N<sub>7</sub>P<sub>3</sub>Sr<sub>3</sub> (P2/c, no. 13); DFT-r2SCAN; electron effective mass m* 1.90 mₑ
magnesium aluminum oxide (MgAl<sub>6</sub>O<sub>10</sub>) (Cm, no. 8); DFT-r2SCAN; electron effective mass m* 0.62 mₑ
GaH<sub>2</sub>O<sub>6</sub>Pu (P-1, no. 2); DFT-r2SCAN; electron effective mass m* 9.10 mₑ
neodymium rhenium oxide (Nd<sub>3</sub>ReO<sub>7</sub>) (Cmcm, no. 63); DFT-r2SCAN; electron effective mass m* 4.00 mₑ
Cd<sub>2</sub>SeTe (P-4m2, no. 115); r²SCAN+rVV10; electron effective mass m* 0.10 mₑ
CdClF<sub>2</sub>Rb (P4mm, no. 99); DFT-r2SCAN; electron effective mass m* 0.46 mₑ
CuKO<sub>8</sub>S<sub>2</sub> (P-1, no. 2); DFT-r2SCAN; electron effective mass m* 12.00 mₑ
CrSbSe (P2<sub>1</sub>/c, no. 14); DFT-r2SCAN; electron effective mass m* 1.10 mₑ
Rb3LiPa2S6 (C2/m); r²SCAN+rVV10; electron effective mass m* 3.40 mₑ
lithium silver magnesium bromide (LiAgMgBr<sub>4</sub>) (Imma, no. 74); r²SCAN+rVV10; electron effective mass m* 0.30 mₑ
silver scandium sulfide (AgScS<sub>2</sub>) (P-3m1, no. 164); DFT-r2SCAN; electron effective mass m* 0.61 mₑ
vanadium oxide (V<sub>25</sub>O<sub>32</sub>) (P1, no. 1); r²SCAN+U; electron effective mass m* 15.00 mₑ
AsH<sub>2</sub>O<sub>4</sub>Rb (Fdd2, no. 43); DFT-r2SCAN; electron effective mass m* 0.53 mₑ
KO<sub>6</sub>RhTe (P312, no. 149); DFT-r2SCAN; electron effective mass m* 25.00 mₑ
Ca<sub>2</sub>O<sub>5</sub>Te (C2/c, no. 15); DFT-r2SCAN; electron effective mass m* 0.52 mₑ
CaCu(AsO4)(OH) (P212121); DFT-r2SCAN; electron effective mass m* 6.40 mₑ
CsK3Se2 (Pmc21); r²SCAN+rVV10; electron effective mass m* 0.31 mₑ
AuBaSSe<sub>2</sub>Y (Cmcm, no. 63); r²SCAN+rVV10; electron effective mass m* 0.76 mₑ
C<sub>13</sub>H<sub>8</sub>F<sub>2</sub>N<sub>4</sub>S (C2/c, no. 15); r²SCAN+rVV10; electron effective mass m* 4.40 mₑ
Cm<sub>2</sub>SnS<sub>5</sub> (Pbam, no. 55); DFT-r2SCAN; electron effective mass m* 0.24 mₑ
cesium rubidium fluoride (Cs<sub>5</sub>RbF<sub>6</sub>) (C2/m, no. 12); DFT-r2SCAN; electron effective mass m* 0.44 mₑ
rubidium bismuth molybdate (P2<sub>1</sub>/c, no. 14); DFT-r2SCAN; electron effective mass m* 2.80 mₑ
cesium vanadium oxide (Cs<sub>2</sub>V<sub>4</sub>O<sub>9</sub>) (I-42d, no. 122); r²SCAN+U; electron effective mass m* 39.00 mₑ
sodium lithium chromium fluoride (NaLi<sub>2</sub>CrF<sub>6</sub>) (R3, no. 146); r²SCAN+U; electron effective mass m* 21.00 mₑ